DFT results

| formula | symmetry | functional | result | expt. |
|---|---|---|---|---|
| Mo2RhPt | Pmm2, no. 25 | r2SCAN meta-GGA | Im ε_inter at ħω = 3 eV 33; Im ε_inter at ħω = 5 eV 11 | - |
| Na3LaAc2S6 | C2/m | r2SCAN+rVV10 | formation energy relative to the convex hull 7 meV per atom; cohesive energy 4.92 eV per atom; mass density 4.49 g cm⁻³; heat of formation with spin-orbit effects included -2.110 eV per atom | - |
| NiAlGe | P4/nmm, no. 129 | r2SCAN meta-GGA | 3d orbital population per Ni atom (occupied states) 8.9; nickel 3d band centre (filled states only, Fermi level at zero) -2.50 eV; 3p orbital population per Al atom (occupied states) 2.1; aluminum 3p band centre (filled states only, Fermi level at zero) -4.96 eV; 4s orbital population per Ge atom (occupied states) 1.3; germanium 4s band centre (filled states only, Fermi level at zero) -9.33 eV | - |
| calcite-type magnesium carbonate | - | r2SCAN meta-GGA | B/G ratio 1.64; speed of sound (longitudinal) 8.40 km/s; shear sound velocity 4.87 km/s; average sound velocity 5.41 km/s; Debye temperature (Θ_D) 766 K; minimum lattice thermal conductivity 2.3 W/mK | longitudinal speed of sound = 8.241 km/s (calcite type, 298 K, Hill average from measured single-crystal stiffnesses, ultrasonic pulse), transverse speed of sound = 4.751 km/s (calcite type, 298 K, Hill average of single-crystal stiffnesses, ultrasonic pulse), Debye temperature = 746.8 K (single crystal, 298 K, from elastic constants, Hill average from single-crystal elastic constants, ultrasonic pulse) |
| Y2Co2Ga | Immm, no. 71 | r2SCAN meta-GGA | Y atomic magnetic moment μ(Y) -0.11 μ_B; Co atomic magnetic moment μ(Co) 1.53 μ_B | - |
| C12H14I2N2Zn | C2/c, no. 15 | r2SCAN+rVV10 | average QTAIM charge of N -1.21 e; average QTAIM charge of H 0.16 e; average QTAIM charge of Zn 1.00 e; average QTAIM charge of C 0.02 e; average QTAIM charge of I -0.56 e | - |
| ScMgCo4B4 | P4/mmm, no. 123 | r2SCAN meta-GGA | 3d orbital population per Sc atom (occupied states) 1.8; scandium 3d band centre (filled states only, Fermi level at zero) -3.21 eV; 3d orbital population per Co atom (occupied states) 7.9; cobalt 3d band centre (filled states only, Fermi level at zero) -2.29 eV; 2p orbital population per B atom (occupied states) 2.7; boron 2p band centre (filled states only, Fermi level at zero) -3.95 eV | - |
| beta-LaNi5H7 | - | r2SCAN meta-GGA | mass density 6.88 g cm⁻³ | - |
| BaLaPd4Sn2 | P-6m2 | r2SCAN meta-GGA | L* 69; redness (a*) -3; CIE 1976 b* coordinate 1; metric chroma C*_ab 3 | - |
| MgNiZn | I4mm, no. 107 | r2SCAN meta-GGA | unscreened free-electron (Drude) plasma energy 6.02 eV; minimum Drude plasma frequency over polarization directions 5.63 eV; energy of the lowest plasmon mode 12.72 eV; −ε′/ε″ (633 nm) 0.04; absorptance averaged over the solar spectrum in the opaque limit 37 %; daylight transmittance of a 10 nm film 31 % | - |
| Tl2Pa2Se5 | Cmce, no. 64 | r2SCAN+rVV10 | formation energy relative to the convex hull 7 meV per atom; cohesive energy 4.81 eV per atom; mass density 8.38 g cm⁻³; heat of formation with spin-orbit effects included -1.230 eV per atom | - |
| Y2Pd3PtAl2 | P3m1, no. 156 | r2SCAN meta-GGA | rigidity modulus 41.2 GPa; E 111 GPa; Poisson's ratio σ 0.34; mass density 8.28 g cm⁻³; hydrostatic bulk modulus 116 GPa; A^U 0.06 | - |
| Ca2RuRhGe2 | P-4m2, no. 115 | r2SCAN meta-GGA | magnitude of e²qQ/h at the Ge site 9.72 MHz; Ge NQR frequency ν_NQR (highest line) 1.62 MHz | - |
| Zr2V4Ga3N3 | C2/c | r2SCAN meta-GGA | fractional change in magnetic moment per fractional change in volume 5.53; hydrostatic bulk modulus 150 GPa | - |
| Li2UZrO6 | R3, no. 146 | r2SCAN meta-GGA | spacing of the two lowest CBs 0.53 eV; hole effective mass m_p* 2.6 m_e; m_dh* 8.8 m_e; effective density of states at the valence band edge at 300 K 6.6e+20 cm^-3; splitting of the top two valence bands 0.22 eV | - |
| BaIrAl6 | P4/mmm | r2SCAN meta-GGA | hyperbolic window width 0.00 eV; average interband contribution to Im(ε) in the 800–2500 nm range 36 | - |
| La2Pt4AgSn3 | P-4m2, no. 115 | r2SCAN meta-GGA | shortest Pt–Sn bond length 2.57 Å; shortest Pt–Ag bond length 2.70 Å; shortest La–Pt bond length 3.43 Å | - |
| BaPd4Si4 | I4/m, no. 87 | r2SCAN meta-GGA | unscreened free-electron (Drude) plasma energy 1.96 eV; minimum Drude plasma frequency over polarization directions 1.64 eV; energy of the lowest plasmon mode 12.23 eV; absorptance averaged over the solar spectrum in the opaque limit 53 %; daylight transmittance of a 10 nm film 19 %; hyperbolic window width 0.00 eV | - |
| La4GaSe2S | P2/m, no. 10 | r2SCAN+rVV10 | g(E_F) 0.50 per eV per atom | - |
| BaAuInGe2 | I4mm | r2SCAN meta-GGA | principal EFG component V_zz at the Ba site 1.94 ×10²¹ V/m²; asymmetry parameter of the electric field gradient at Ba 0.00; magnitude of e²qQ/h at the Ba site 11.1 MHz; Ba NQR frequency ν_NQR (highest line) 5.54 MHz; principal EFG component V_zz at the In site -6.02 ×10²¹ V/m²; asymmetry parameter of the electric field gradient at In 0.00 | - |
| Co5ZnAl2B2 | P4/mbm, no. 127 | r2SCAN meta-GGA | principal EFG component V_zz at the Zn site -0.86 ×10²¹ V/m²; asymmetry parameter of the electric field gradient at Zn 0.00; magnitude of e²qQ/h at the Zn site 2.55 MHz; Zn NQR frequency ν_NQR (highest line) 0.765 MHz; principal EFG component V_zz at the Al site 0.61 ×10²¹ V/m²; asymmetry parameter of the electric field gradient at Al 0.72 | - |
| CrAsTe | P213 | r2SCAN meta-GGA | rate of change of the band gap with pressure 30.6 meV/GPa; calculated derivative of the band gap with respect to ln V -2.35 eV; calculated direct-gap volume deformation potential a_V -1.88 eV; fractional change in magnetic moment per fractional change in volume 0.56; hydrostatic bulk modulus 76.8 GPa | - |
| LaIn(AsO4)2 | I-4, no. 82 | r2SCAN meta-GGA | heat of formation -2.0 eV per atom | - |
| Sr(NO3)2 | Pa-3 | r2SCAN meta-GGA | average QTAIM charge of Sr 1.72 e; average QTAIM charge of N 0.89 e; average QTAIM charge of O -0.58 e | - |